## SnGeO4 in F-43m, No. 216
PBE results
lattice constant a: 8.457 angstrom
crystal density: 2.804 g/cc
average distance from each atom to its closest neighbor: 1.769 angstrom

## Sn2Ge3SeTe4 in Cm, No. 8
HSE06@PBE results
theoretical bandgap: 0.32 eV

## Zn4Ta2O9 in P-3c1, No. 165
LDA results
mean atomic volume: 10.6 Å³ per atom

## Lu2CoIn3 in P63/mmc, No. 194, magnetic ordering: ferromagnetic
PBE results
DOS within ~0.4 eV of EF: 0.669 states/eV per atom
maximum atom-resolved spin moment: 0.001 μB
spin polarization near the Fermi level: 0.30 %